First-principles data

crystal	space group	functional	remark	energy of mixing from SrMgZn2F8 and SrMgZn2H8 in the Cmmm structure [meV/atom]
SrMgZn2HF7	Amm2	hybrid DFT (HSE06)	doubtful: the cell and its end members may not have kept one structure	-1.667